Simulation summary

- NiCo4Si10 (space group C2/m), Pt atom occupying a Co lattice site (site 2 of 2), 12.5% Pt: PBE density of states within about 0.4 eV of the Fermi level 0.268 states/eV per atom
- MgZn3O4 (space group Pm-3m), neutral O vacancy (next to 2 Mg and 4 Zn), 32-atom cell, from the pure elements: TPSS (remark: doubtful: it includes the strain energy of another functional's geometry) defect formation energy 4.8 eV
- CuAu-ordered In0.5Ga0.5P (space group P-4m2), neutral In vacancy, 32-atom cell, from the pure elements: PBEsol (remark: doubtful: it includes the strain energy of another functional's geometry) defect formation energy 4.1 eV
- PbFCl-type BaFCl, neutral F vacancy, 24-atom cell: PBEsol mean outward shift of the defect site's first shell of neighbours 0.031 Å, largest shift of a host atom 0.031 Å
- polar orthorhombic zirconium dioxide(100) slab, 10.4 Å film: r²SCAN (remark: doubtful: it includes the strain energy of another functional's geometry) surface energy 1.5 J/m² [experiment: ZrO2 (monoclinic, P21/c): mean surface energy = 2.9 J/m² (surface enthalpy, hydrated surface, averaged over facets, calorimetry on nanoparticles)]
- CdH2(111) slab (space group Fm-3m), 8.8 Å film: PBE computed band gap 0.0 eV
- orthorhombic platinum silicide (space group Pnma), Ir atom occupying a Pt lattice site, 1 in 16: LDA (remark: doubtful: it includes the strain energy of another functional's geometry) substitution energy -0.4 eV
- Ga2AlAsNP (space group C2221): SCAN hole mass (harmonic mean over directions) 0.674 m_e